Simulation summary

compound, symmetry, functional, remark, ΔH_f [eV/atom]
Hg₃Cd₂Te₅, I-4m2, DFT-PBEsol, -, -0.23
Cd₆STeSe₄, C2/m, DFT (r2SCAN), -, -0.60
AgIn₂Au₆, C2/m, BEEF-vdW, -, -0.09
MnPtCo₂, Pmmm, DFT (LDA), not the ground state; doubtful, -0.01
Sc5Ir4Ga, P4/mmm, DFT (r2SCAN), -, -1.06
Ir₆CrHf, P4/mmm, r²SCAN-L, -, -0.50
In₃S₄, C2/m, rVV10, -, -0.59
Zn₇CdS₇Se, P3m1, DFT (r2SCAN), -, -0.92
Ag₄Au, I4/mmm, vdW-DF3-opt2, doubtful: it includes the strain energy of another functional's geometry, -0.02
Ir₂Nb₅Ti, P-4m2, DFT-PBEsol, -, -0.48
MgYRh2Ge2, P-3m1, MS0, -, -0.86
MgCdZn4Te6, P3m1, hybrid DFT (HSE06), -, -0.66
AlCu₃Ti, Cmcm, DFT-PBEsol, -, -0.25
SnBi₄Se₄, C2/m, MS-B86bl, doubtful: it includes the strain energy of another functional's geometry, -0.17
TiMoNiCo5, Pmm2, PET-OMat-S (machine-learned potential), -, -0.12
Al₈Cu, I4/mmm, hybrid DFT (HSE06), -, -0.02
CdLaPS, R-3m, DFT (r2SCAN), -, -1.39
TiZnNa₂Te₄, I-4, vdW-DF-C09, doubtful: it includes the strain energy of another functional's geometry, -0.55
wolframite-type scandium tantalate, -, DFT-PBEsol, -, -3.29
Ta₂Ti₂SSe₇, P3m1, rev-vdW-DF2, -, -1.02
ZrNb3C2P2, P3m1, DFT (r2SCAN), -, -1.02
Al₆Ga₂Rh, P-62m, r²SCAN+rVV10, -, -0.26
Cu₂AuLa, Amm2, DFT (r2SCAN), -, -0.41
Pt₃NbSe₆Te₂, P3m1, rev-vdW-DF2, -, -0.43